Calculated properties

- Ru(0001), with a quarter layer of O in hcp hollows (2×2), C atom (bonded to 3 H and C; C-C 1.52 Å) of intact adsorbed ZnEt2, coverage 0.57 per nm²: RPBE ΔSCF on r2SCAN+rVV10 geometries (remark: its lab check passed, but had no case like this; at best metastable, as a reacted form is lower) core-level C 1s binding energy (from the Fermi level, calibrated to one measured line) 283.91 eV
- A-type lanthanum oxide, La-site Cu (CuLa), total magnetic moment 1 μB for q = -1 and 0 μB for q = -2: HSE06 (remark: it has rearranged away from the named sites; one vibration describes it poorly; such barriers missed their lab check, and real ones can be far lower) classical capture barrier from the configuration-coordinate curves (electron capture at charge -1) 0.10 eV, Marcus capture barrier (electron capture at charge -1) 0.11 eV